First-principles data

[GGA-PBEsol] ErLiS₂ [R3̄m, no. 166], (112̄0) surface, thickness t = 3.9 Å: ionization energy = 5.40 eV
[HSE] BaMgAuAg [R3m], neutral Ba vacancy, 32-atom cell: electronic density of states near the Fermi level (within about 0.4 eV) = 0.409 states/eV per atom
[HSE] ZnGdAsO [P4/nmm, no. 129], point defect Zn_As⁰, supercell size: 32 atoms: computed maximum gap around the Fermi energy = 0.298 eV, computed energy separation between the highest filled and lowest empty states = 0.000 eV, maximum atom-resolved spin moment = 6.849 μ_B
[rVV10] Al₅Co [P3̄m1, no. 164], point defect Pb_Al (site 2 of 3), site fraction 1/20: electronic density of states near the Fermi level (within about 0.4 eV) = 0.544 states/eV per atom, spin polarization P close to the Fermi level = -15.38 %, net spin magnetization integrated over the cell = 2.124 μ_B, maximum atom-resolved spin moment = 0.628 μ_B
[r²SCAN] AuCuLaGe₂ [I4̄m2, no. 119], (100) surface, thickness t = 8.5 Å: workfunction = 3.95 eV
[HSE] ordered Ga₀.₂Al₀.₈P₀.₄Sb₀.₆ [Cm, no. 8], point defect Se_Sb (next to 2 Al and 2 Ga), site fraction 1/9: computed maximum gap around the Fermi energy = 1.123 eV, computed energy separation between the highest filled and lowest empty states = 0.000 eV
[GGA-PBEsol] LaPdAuAg [R3m], (11-20) surface, 9.2 Å film: workfunction = 4.01 eV
[r2SCAN+rVV10] Au₆Ca₂Sb [P3̄m1, no. 164], (101̄0) surface, thickness t = 22.0 Å: workfunction = 3.89 eV
[rev-vdW-DF2] Ga₂Ca₃Ge₄ [C2/m, no. 12], point defect Al_Ge (next to 1 Ga and 2 Ge), site fraction 1/12: electronic density of states near the Fermi level (within about 0.4 eV) = 0.253 states/eV per atom
[AM05] CuZnMgSrSi₂ [C2/m, no. 12]: electronic density of states near the Fermi level (within about 0.4 eV) = 0.345 states/eV per atom
[HSE] MnLu₂Se₄ spinel: computed maximum gap around the Fermi energy = 1.760 eV, computed energy separation between the highest filled and lowest empty states = 1.760 eV, maximum atom-resolved spin moment = 4.585 μ_B
[r2SCAN+rVV10] LuSi2NbO8 [I-4]: computed maximum gap around the Fermi energy = 3.117 eV, computed energy separation between the highest filled and lowest empty states = 3.117 eV
[PBEsol+DMFT] Rh₄Cr [I4/m, no. 87], (110) surface, thickness t = 8.4 Å: largest local d moment surviving at long times in the paramagnet = 1.554 μ_B, largest unscreened (instantaneous) d-shell local moment = 2.622 μ_B, quasiparticle mass enhancement = 1.748
[HSE] Nb10Ge7 [P-31m], (11-20) surface, 7.8 Å film: electronic density of states near the Fermi level (within about 0.2 eV) = 0.403 states/eV per atom
[r²SCAN] AuNi [P4/nmm, no. 129], (101) surface, thickness t = 10.4 Å: computed E_gap = 0.00 eV
[GGA-PBEsol] Ga₂NiPd₃La₂ [P3m1, no. 156], point defect Pdᵢ⁰, supercell size: 32 atoms (remark: doubtful: a label or description may not fit the structure that was computed): electronic density of states near the Fermi level (within about 0.4 eV) = 0.592 states/eV per atom